{"compound": "the fourth transition state in the aqueous cleavage of the Si-B bond of SiF3-BH3⁻ (a cluster model of boron-doped silicon) by OH⁻", "system": "3 further explicit waters, etchant at 1 mol/L, associative path; at this point: Si-B breaks", "method": "B3LYP-D4/C-PCM", "remark": "continuum solvation is poor at so high a charge", "d(Si–B) for the bond to the leaving group [Å]": 2.538, "abs(ν_imag) [cm⁻¹]": 98}